DFT results

a single Mo adatom on Cu(100) with Au in a quarter of its top layer
functional: DFT-PBEsol
remark: the same calculation in r2SCAN+rVV10 missed its lab check on metal adatoms; the adatom is metastable, as it's lower once it enters or rearranges the surface; the added element's arrangement is assumed
ΔE_ads from the free atom (negative = exothermic): -3.103 eV

single Mo adatom on the W(110) surface alloy with 25 at.% Ti in the outermost layer
functional: RPBE
remark: the same calculation in r2SCAN+rVV10 missed its lab check on metal adatoms; the added element's arrangement is assumed
ΔE_ads from the free atom (negative = exothermic): -5.077 eV

individual Ru ad-atom on Ru(0001) whose topmost layer has one in four atoms replaced by Ti
functional: DFT-PBEsol
remark: the same calculation in r2SCAN+rVV10 missed its lab check on metal adatoms; the added element's arrangement is assumed
ΔE_ads from the free atom (negative = exothermic): -6.687 eV

individual Mo ad-atom on Mo(110) whose topmost layer has one in four atoms replaced by Mn
functional: RPBE
remark: the same calculation in r2SCAN+rVV10 missed its lab check on metal adatoms; the added element's arrangement is assumed
ΔE_ads from the free atom (negative = exothermic): -4.644 eV